Calculated properties

SiH2Cl adsorbed on the PF3-precovered Si-terminated CoSi2(111) surface (1.8 PF3/nm²), cell cross-section 1.12 nm^2; rev-vdW-DF2 (remark: this method missed its lab check on clean surfaces); formation energy referenced to gas-phase SiH4, HCl and H2 -1.70 eV; change in adsorption energy relative to the clean surface (positive = weaker binding) 0.05 eV
aluminum (Fm-3m), neutral lattice vacancy; RPBE on r2SCAN geometries (remark: not checked against measurements); defect formation energy 0.55 eV
CH adsorbed on Si-terminated tetragonal WSi2(112) precovered with 14.5 Si per nm², 1.24 nm² cell; r2SCAN+rVV10//rev-vdW-DF2 (remark: the same calculation in rev-vdW-DF2 missed its lab check on clean surfaces; the search may have missed a lower arrangement of the layer); formation energy w.r.t. CH4(g) + H2(g) 0.37 eV
NH2NH on C2H5-precovered Ru(10-15) (5.9 C2H5/nm²), cell cross-section 1.35 nm^2; rev-vdW-DF2 (remark: this method missed its lab check on clean surfaces; the layer rearranges into a higher form than its reference, and a lower one may exist; the layer has a lower arrangement that the search missed; the search may have missed a lower arrangement of the layer); formation energy w.r.t. NH3(g) + H2(g) 0.86 eV; change in adsorption energy relative to the clean surface (positive = weaker binding) 0.92 eV
Rh(cyclo[C(CHCH3)CHCHCHCH])(1,3-chd) on the Rh(100) surface, chd: 1,3-cyclohexadiene; r2SCAN+rVV10//rev-vdW-DF2 (remark: the same calculation in rev-vdW-DF2 missed its lab check; a bond is so stretched that an adsorbate may be little more than its pieces; an adsorbate's ring lies on the surface, and has nearly left its metal); formation energy relative to Rh(s), CH4(g) and H2(g) 10.12 eV
V_Si near the interface in SiO2/4H-SiC model 3, with SiO2 on both polar faces, 0.6 Å into the 4H-SiC from interface 1, the Si face, (0001), of 4H-SiC against SiO2, at a site bonded to 3 C + 1 O, Fermi level at the VBM of 4H-SiC, against Si; r2SCAN (remark: one site in one model; not checked against measurements); ΔE_f, charge state -1 8.93 eV
oxygen interstitial close to the amorphous HfO2/amorphous In3GaZn2O8 interface, 4.3 Å into the amorphous In3GaZn2O8 from interface 2, bonded to 2 In + 2 Zn at charge +2, bonded to 3 In + 1 Zn at charge -2, Fermi level at the VBM of amorphous In3GaZn2O8, against O2 molecules; r2SCAN (remark: one site in one model; not checked against measurements); ΔE_f, charge state 0 1.00 eV
Ir(C2H4) adsorbed on the Ir(111) surface precovered with 5.8 × 10^14 N atoms/cm², cell cross-section 1.03 nm^2; rev-vdW-DF2 (remark: this method missed its lab check on clean surfaces); formation energy relative to Ir(s), CH4(g) and H2(g) 2.57 eV; change in adsorption energy relative to the clean surface (positive = weaker binding) 0.45 eV